monoclinic sodium bismuth oxide Na5BiO5 (space group C2/m) was studied in HSE06, where its calculated bandgap equals 2.46 eV.
rhombohedral Ca2AsI (space group R-3m) was studied in HSEsol, where its calculated bandgap equals 2.14 eV.
YAlCO (space group P63mc) was studied in HSE06, where its calculated bandgap equals 2.20 eV.
Within HSE06, monoclinic boron oxide (space group C2) is found to have a calculated bandgap of 7.54 eV. Experimentally, B2O3 (phase not stated) has a band gap of 9.0 eV.
Within HSEsol, orthorhombic CdLi2SiS4 (space group Pna2_1) is found to have a calculated bandgap of 3.88 eV. In the lab, CdLi2SiS4 (orthorhombic, Pmn21) shows a band gap of 3.76 eV.
rhombohedral Sr2AsI (space group R-3m) was studied in HSE06, where its calculated bandgap equals 2.10 eV.
Cs2AgF6 (space group I4/mmm) was studied in HSE06, where its calculated bandgap equals 2.16 eV.
Within HSE06, orthorhombic Ba4NI4F (space group Pnnm) is found to have a calculated bandgap of 2.18 eV.
Within r2SCAN+U, rhombohedral aluminum vanadium oxide AlVO3 (space group R3c) is found to have a calculated bandgap of 1.40 eV.
Within r²SCAN, cubic sodium thallium iridium fluoride NaTl2IrF6 (space group Fm-3m) is found to have a calculated bandgap of 2.28 eV.
orthorhombic niobium tin antimonide NbSnSb (space group Fmmm) was studied in r²SCAN, where its calculated bandgap equals 0.00 eV.
LiAgCoF6 (space group P42nm) was studied in r2SCANh, where its calculated bandgap equals 1.84 eV.
Within GW (G0W0@r2SCAN), tetragonal potassium sodium vanadium oxide KNa2VO4 (space group I-42m) (start: r²SCAN) is found to have a calculated bandgap of 6.87 eV.
orthorhombic CrLaOSe2 (space group Pnma) was studied in HSE06, where its calculated bandgap equals 1.31 eV.
Within HSE06, trigonal zirconium monochloride (space group P-3m1) is found to have a calculated bandgap of 0.00 eV.
cubic strontium hexafluorotitanate (space group Fm-3m) was studied in r2SCAN0, where its calculated bandgap equals 8.52 eV.